Calculated properties

| Crystal | Case | Theory | Remark | Result |
|---|---|---|---|---|
| reaction Rh(CH2CHCHCH2)(Cp)* + O* → Rh(Cp)* + CH2CHCHCH2O* on Rh(111) | - | harmonic transition-state theory on r2SCAN+rVV10//rev-vdW-DF2 | the same calculation in rev-vdW-DF2 missed its lab check on barriers; DFT didn't follow the whole path; the slab's lower magnetic state isn't used | log10 of the site-normalized forward rate constant in s⁻¹ at unit coverages, 200 °C -10.9; log10 of the site-normalized forward rate constant in s⁻¹ at unit coverages, 300 °C -6.9; log10 of the site-normalized forward rate constant in s⁻¹ at unit coverages, 400 °C -4.0; log10(k_rev/s⁻¹) at 300 °C, per site at unit coverages -5.9 |
| reaction Co(iPr-dad)2* → Co(iPr-dad)* + iPr-dad* on Si-terminated CoSi2(111) precovered with 4.0 I per nm² | 1.49 nm² cell, iPr-dad: 1,4-diisopropyl-1,4-diazabutadiene | harmonic transition-state theory on r2SCAN+rVV10//rev-vdW-DF2 | the same calculation in rev-vdW-DF2 missed its lab check on clean surfaces' barriers; the path may rise further; only an estimate, as no saddle converged; may be too fast, as any rise to the separated fragments isn't counted | lg(k_fwd/s⁻¹) at 200 °C -1.0; lg(k_fwd/s⁻¹) at 300 °C 1.4; lg(k_fwd/s⁻¹) at 400 °C 3.0; log₁₀ of the reaction probability per gas-surface collision at 300 °C, without blocking by the layer -12.7 |
| the reaction MoO(NH3)Cl4* → MoO(HCl)(NH2)Cl3* on Mo/N-terminated β-Mo2N(001) | - | harmonic transition-state theory on optB88-vdW//rev-vdW-DF2 | the same calculation in rev-vdW-DF2 missed its lab check on barriers | lg(k_fwd/s⁻¹) at 200 °C -6.7; lg(k_fwd/s⁻¹) at 300 °C -3.6; lg(k_fwd/s⁻¹) at 400 °C -1.3 |
| CH3Cl* → CH3* + Cl* on the Si-terminated TaSi2(10-12) surface | - | harmonic transition-state theory on rev-vdW-DF2 | this method missed its lab check on barriers; a structure isn't fully relaxed | lg(k_fwd/s⁻¹) at 200 °C 6.7; lg(k_fwd/s⁻¹) at 300 °C 8.0; lg(k_fwd/s⁻¹) at 400 °C 8.8; log10(k_rev/s⁻¹) at 300 °C, per site at unit coverages -7.4; log10 of the reactive uptake coefficient per gas-surface collision at T = 300 °C -4.8 |